Crystal; Space group; Method; Remark; Bulk elastic modulus [GPa]; measured
Mg₃HgSe₄; Pm3̄m; PET-OMat-S (machine-learned potential); -; 59; -
CaY₄; I4/m; GGA-PBEsol; -; 35; -
BaAlIn₃; I4mm; GGA-PBEsol; -; 45; -
HgCd₂STe₂; C2; GGA-PBEsol; -; 42; -
CoNi₂AgAl₄; P4/mmm; GGA-PBEsol; -; 159; -
ZnSiO3; Amm2; rigid-ion Morse (force field); -; 116; ZnSiO3 (ilmenite): bulk modulus 216 GPa (K' assumed 4, static compression XRD)
Mg₇HgO₈; Pmmm; GGA-PBEsol; -; 154; -
Ca₂AuN; R3̄m; MACE-MPA-0 (machine-learned potential); -; 55; -
Ga₄AlP₅; I4̄; HISS; -; 96; -
Mn₄Pd₃Fe; P4/mmm; GGA-PBEsol; -; 163; -
Rb₃O₄F; I4/mmm; HSE; -; 22; -
Rb₂CdZnF₆; Fm3̄m; CAM-B3LYP; -; 72; -
Ca4GaSn; P4/mmm; GGA-PBEsol; -; 30; -
YAgSe₂; P3m1; PET-OMAD-S (machine-learned potential); -; 60; -
V₂MoPd; P4/mmm; GGA-PBEsol; -; 219; -
Fe2AlGa3O8; R-3m; GGA-PBEsol; not the ground state; 189; -
half-Heusler ZrPtSn; -; r²SCAN; -; 147; -
Sr₄BaS₅; I4/mmm; HSE; -; 49; -
AlIn₃GeO₈; Cm; MACE-MPA-0+D3(BJ) (machine-learned potential); -; 105; -
TiNbAlN; P6̄m2; PET-MAD-S 1.6 (machine-learned potential); -; 154; -
Nb₂IrCu; P4/mmm; SevenNet-0 (machine-learned potential); doubtful: it relaxed to a cell whose proportions differ from the given one's by over 8%; 124; -
HfCo₂Cu; P4/mmm; optPBE-vdW; -; 171; -
CsPdO₆I; P312; GGA-PBEsol; -; 53; -
Y₂Se₃; R3̄c; SOGGA; -; 65; -
SnGeSTe; Pm; GGA-PBEsol; -; 37; -
Ca2SnS3; P-3m1; PET-MAD-S 1.6 (machine-learned potential); -; 59; -
ScGaAlN₃; P3m1; PET-MAD-S 1.6 (machine-learned potential); -; 236; -
ZrTiZn; I4mm; GGA-PBEsol; -; 112; -
BaLaAgS₃; Cmcm; GGA-PBEsol; -; 50; -
W₂RuCuAl₈; P312; GGA-PBEsol; -; 151; -
TiVNi₆; Cmmm; SevenNet-0 (machine-learned potential); -; 209; -
KNaTiWN4; I-4; GGA-PBEsol; -; 59; -